First-principles data

When Co at the Cu position in Cu4Ag [#12] (substituted fraction x = 1/24) is calculated with HSE06 hybrid DFT, the average DOS within approximately ±0.4 eV of the Fermi level is 0.214 states/eV per atom, the spin polarisation in the vicinity of the Fermi level is -1.78 %, the total spin magnetic moment of the cell is 1.992 μB and the largest on-site spin moment is 2.019 μB.
When Ni3RuY4 [#123] is calculated with PET-OMat-S (machine-learned potential), the C44 is 29.87 GPa, the VRH Poisson's ratio is 0.321, the polycrystalline P-wave velocity is 4.450 km/s, the aggregate shear-wave velocity VS is 2.284 km/s and the θD^el is 283.4 K.
We ran rVV10 on Zr at the La position in HfLa2O5 [#63] (substituted fraction x = 1/8) (remark: doubtful: it includes the strain energy of another functional's geometry) and found that its ΔE_sub is 1.7 eV.
We ran HSE06 hybrid DFT on the (010) surface of Ca3Ga2Ge2 [Immm] (6.7 Å film) (remark: doubtful) and found that its average DOS within approximately ±0.2 eV of the Fermi level is 0.356 states/eV per atom.
We ran r²SCAN+SOC on neutral antisite Si on the Ga sublattice in Ga2CaBaSi2 [#194] (supercell of 36 atoms) and found that its average DOS within approximately ±0.4 eV of the Fermi level is 0.345 states/eV per atom.
When In3Y3Se2S4 [#1] is calculated with r2SCAN meta-GGA (remark: doubtful: this method may have relaxed the cell to another structure than the given one), the εs is 21.
We ran MACE-MPA-0 (machine-learned potential) on the (010) surface of CoNiCu4 [Cm] (4.9 Å film) and found that its surface formation energy is 1.7 J/m².
We ran vdW-DF2 on Ga at the Hg position (site 3 of 3) in ZnHg3CdS5 [#8] (substituted fraction x = 1/9) (remark: doubtful: it includes the strain energy of another functional's geometry) and found that its ΔE_sub is -1.7 eV.
When potassium manganese trichloride [#11] is calculated with r²SCAN+rVV10 (remark: not the ground state), the calculated max. energy gap near EF is 3.068 eV and the calculated occupied-unoccupied gap is 3.068 eV.
When Sn5Se7 [#12] is calculated with WC (remark: doubtful), the average DOS within approximately ±0.4 eV of the Fermi level is 0.273 states/eV per atom.
We ran PET-MAD-S 1.6 (machine-learned potential) on the (11-20) surface of SrPtSb [P-6m2] (6.8 Å film) and found that its surface formation energy is 0.9 J/m².
When Ta2Mn3Si [P63/mmc] is calculated with DFT (PBEsol), the aggregate shear-wave velocity VS is 3.224 km/s and the θD^el is 456.2 K.
We ran HSE06 hybrid DFT on the InAgSeTe (0 1 0) surface [#9] (13.3-Å-thick slab) and found that its calculated VBM–CBM gap is 1.6 eV.
When Bi at the Te position (site 1 of 2) in Pt5S2Se6Te2 [#1] (substituted fraction x = 1/4) is calculated with HSEsol, the average DOS within approximately ±0.4 eV of the Fermi level is 0.144 states/eV per atom.
When a sheet of W2S3Te [C2/m] (4 layers) is calculated with BEEF-vdW, the calculated minimum direct band gap is 1.413 eV.
When FeAsSe [P21/c] is calculated with r2SCAN meta-GGA, the cell volume per atom is 16 A^3/atom.
We ran DSH on Pd at the Si position in disilicon dinitride oxide [#36] (substituted fraction x = 1/24) and found that its calculated occupied-unoccupied gap is 3.413 eV.
When a neutral interstitial Cu atom in SnPb4S5 [#12] (pure-element reservoirs, 30-atom supercell) is calculated with HSE06 hybrid DFT (remark: doubtful: it includes the strain energy of another functional's geometry), the formation energy is 1.5 eV.
We ran HSE06 hybrid DFT on the NiCoMn2 (1 0 0) surface [#119] (5.2-Å-thick slab) and found that its calculated VBM–CBM gap is 0.0 eV.
We ran mBEEF on AlGaZn2La [#44] (remark: doubtful: it includes the strain energy of another functional's geometry) and found that its ΔHf is -0.5 eV/atom.
When CdK2CsF5 [#71] is calculated with DFT (PBEsol), the lowest ω_opt(Γ) (< 0 if imaginary) is 36.78 1/cm.
When the Ga6NiLa2 (1 1 1) surface [#225] (15.3-Å-thick slab) is calculated with r²SCAN+rVV10, the work function is 4.0 eV.
When Ag2AuVS4 [I-42m] is calculated with DFT (PBEsol) (remark: without LO-TO splitting), the highest phonon wavenumber at q = 0 (without LO–TO splitting) is 436 1/cm.
We ran r2SCAN meta-GGA on Si at the As position (site 4 of 4) in AlB3As4 [#160] (substituted fraction x = 1/16) and found that its ΔE_sub is 0.4 eV.
When the Ga2Mg4Sr (1 0 0) surface [#65] (4.5-Å-thick slab) is calculated with r²SCAN+SOC (remark: doubtful), the average DOS within approximately ±0.2 eV of the Fermi level is 0.595 states/eV per atom.
We ran r2SCAN meta-GGA on Co at the Cu position in CuZrSiP [#129] (substituted fraction x = 1/8) (remark: doubtful) and found that its average DOS within approximately ±0.4 eV of the Fermi level is 0.265 states/eV per atom.
When Pb at the Al position in AlAuTi [#216] (substituted fraction x = 1/8) is calculated with DFT (PBEsol), the ΔE_sub is 1.4 eV.
We ran BLYP+D3(BJ) on Rb substituting for Ba (14-fold site) in BaGe2P2 [P42mc] (1 in 8) and found that its calculated max. energy gap near EF is 0.618 eV and its calculated occupied-unoccupied gap is 0.000 eV.
We ran HSE06 hybrid DFT on the L12 Cu3Pd (3 1 1) surface (6.6-Å-thick slab) (remark: doubtful: it includes the strain energy of another functional's geometry) and found that its surface formation energy is 1.6 J/m².
We ran r²SCAN+D3(BJ)+SOC on YSc2N [R-3m] (remark: doubtful: it includes the strain energy of another functional's geometry) and found that its ΔHf is -1.0 eV/atom.
We ran r2SCAN meta-GGA on RhNi7V8 [#44] and found that its cell volume per atom is 12 A^3/atom.
When W at the Nb position in NbTa2N3 [#174] (substituted fraction x = 1/6) is calculated with r2SCAN meta-GGA, the lattice parameter a is 5.210 Å, the c is 2.911 Å, the ⟨dNN⟩ (dopant site, 6-fold coordination) is 2.152 Å and the per-atom volume change ΔV/V0 is -0.317 %.